{"formula": "GaAlP2", "sg": "Pmn21", "xc": "r2SCAN+D4", "shear sound speed (polycrystalline) [km/s]": 4.098, "elastic Debye temperature θD [K]": 497.3}
{"formula": "hcp strontium", "xc": "PBEsol", "shear sound speed (polycrystalline) [km/s]": 1.557, "elastic Debye temperature θD [K]": 137.9, "measured": "Sr (fcc, Fm-3m): transverse speed of sound 1530 m/s (298 K), Debye temperature 147 K"}
{"formula": "trigonal Al₃P₂As", "sg": "#156", "xc": "PBE", "shear sound speed (polycrystalline) [km/s]": 4.002, "elastic Debye temperature θD [K]": 474.6}
{"formula": "diamond-cubic Ge", "sg": "Fd-3m", "xc": "CHGNet 0.3.0 (machine-learned potential)", "shear sound speed (polycrystalline) [km/s]": 0.924, "elastic Debye temperature θD [K]": 109.1, "measured": "transverse speed of sound 3.1 km/s (293 K), Debye temperature 360 K (3-layer polytype, calorimetric, fitted where Cm = half of 3R)"}
{"formula": "tetragonal Al₃PAs₂", "sg": "#119", "xc": "PBE", "shear sound speed (polycrystalline) [km/s]": 3.628, "elastic Debye temperature θD [K]": 424.4}
{"formula": "hexagonal diamond elemental silicon", "xc": "modified Tersoff (force field)", "shear sound speed (polycrystalline) [km/s]": 5.282, "elastic Debye temperature θD [K]": 641.8, "measured": "Si (diamond, Fd-3m): transverse speed of sound 5.845 km/s (298 K); Si (phase not stated): Debye temperature 645 K (listed as high-temperature value)"}
{"formula": "monoclinic InScSiGeO₇", "sg": "#5", "case": "C2-ordered, unlike-pair fraction 100%", "xc": "SevenNet-l3i5 (machine-learned potential)", "shear sound speed (polycrystalline) [km/s]": 3.469, "elastic Debye temperature θD [K]": 497.1}
{"formula": "trigonal ordered Sn₀.₅Si₀.₅C", "sg": "#156", "xc": "PBEsol", "shear sound speed (polycrystalline) [km/s]": 4.651, "elastic Debye temperature θD [K]": 650.7}
{"formula": "CuPt-ordered InGaAs2", "sg": "R3m", "xc": "PET-MAD-S 1.6+D3(BJ) (machine-learned potential)", "shear sound speed (polycrystalline) [km/s]": 2.391, "elastic Debye temperature θD [K]": 270.2}
{"formula": "tetragonal AlIn₂P₂As", "sg": "#119", "xc": "LDA", "shear sound speed (polycrystalline) [km/s]": 2.789, "elastic Debye temperature θD [K]": 321.4}
{"formula": "orthorhombic titanium monosilicide", "sg": "#65", "xc": "PBEsol", "shear sound speed (polycrystalline) [km/s]": 3.663, "elastic Debye temperature θD [K]": 505.3}
{"formula": "TaWMo2", "sg": "P2/m", "xc": "RPBE", "shear sound speed (polycrystalline) [km/s]": 2.825, "elastic Debye temperature θD [K]": 368.1}
{"formula": "orthorhombic NbCu₃Te₂S₂", "sg": "#35", "xc": "PBEsol", "shear sound speed (polycrystalline) [km/s]": 2.177, "elastic Debye temperature θD [K]": 254.5}
{"formula": "triclinic ordered Rb₀.₅K₀.₅AsF₆", "sg": "#2", "xc": "PBEsol", "shear sound speed (polycrystalline) [km/s]": 1.355, "elastic Debye temperature θD [K]": 181.3}
{"formula": "cubic ordered Mg₀.₇₅Zn₀.₂₅O", "sg": "#221", "xc": "PBEsol", "shear sound speed (polycrystalline) [km/s]": 4.982, "elastic Debye temperature θD [K]": 776.6}
{"formula": "wurtzite AlP", "sg": "P63mc", "xc": "r2SCAN", "shear sound speed (polycrystalline) [km/s]": 4.623, "elastic Debye temperature θD [K]": 558.5, "measured": "AlP (F-43m): Debye temperature 687 K (300 K)"}
{"formula": "tetragonal ordered AlP₀.₆As₀.₄", "sg": "#119", "xc": "PBE", "shear sound speed (polycrystalline) [km/s]": 3.924, "elastic Debye temperature θD [K]": 464.0}
{"formula": "cubic platinum cobalt silicide PtCoSi", "sg": "#216", "xc": "PBEsol", "shear sound speed (polycrystalline) [km/s]": 2.616, "elastic Debye temperature θD [K]": 367.3}
{"formula": "rhombohedral gallium scandium oxide Ga₃ScO₆", "sg": "#148", "xc": "MACE-MPA-0+D3(BJ) (machine-learned potential)", "shear sound speed (polycrystalline) [km/s]": 3.758, "elastic Debye temperature θD [K]": 575.9}
{"formula": "rhombohedral AlB₄N₅", "sg": "#160", "xc": "GFN1-xTB (tight binding)", "shear sound speed (polycrystalline) [km/s]": 7.927, "elastic Debye temperature θD [K]": 1368}
{"formula": "monoclinic ordered Ga₀.₇₅Al₀.₂₅As₀.₅Sb₀.₅", "sg": "#8", "xc": "PBEsol", "shear sound speed (polycrystalline) [km/s]": 2.628, "elastic Debye temperature θD [K]": 294.8}
{"formula": "anatase titanium(IV) oxide", "sg": "#141", "xc": "PBEsol", "shear sound speed (polycrystalline) [km/s]": 3.850, "elastic Debye temperature θD [K]": 575.0, "measured": "TiO2 (rutile, P42/mnm): transverse speed of sound 5.14 km/s (polycrystal, Hill average from single-crystal data), Debye temperature 778 K (295 K, calorimetric, specific heat)"}
{"formula": "orthorhombic Ga₃P₂As", "sg": "#44", "xc": "PBEsol", "shear sound speed (polycrystalline) [km/s]": 3.298, "elastic Debye temperature θD [K]": 395.2}
{"formula": "monoclinic potassium lanthanum lutetium telluride K₂LaLuTe₄", "sg": "#12", "xc": "PBEsol", "shear sound speed (polycrystalline) [km/s]": 1.805, "elastic Debye temperature θD [K]": 181.7}